r2SCAN with semicore states gives an O atom (bonded to 3 In and 1 Zn at 1.93 to 2.33 Å) in low-density amorphous InGaZnO4 (4.75 g/cm³) (defect-free, quenched sample 5) (remark: such values missed their lab check; a learned potential made the glass) an oxygen-17 quadrupolar coupling C_Q of 1.27 MHz.